formula, space group, case, functional, remark, highest Γ-point phonon frequency [1/cm]
C4Te6, #14, at 4 GPa, r²SCAN+D3(BJ), without LO-TO splitting, 1425
KCuH3, P63/mmc, -, PET-OMat-S (machine-learned potential), without LO-TO splitting, 1339
ordered YSc0.5Al0.5N2, #12, -, PET-OMat-S+D3(BJ) (machine-learned potential), without LO-TO splitting, 622
In3Ga4BAs8, P3m1, -, PET-OMAD-S (machine-learned potential), without LO-TO splitting, 581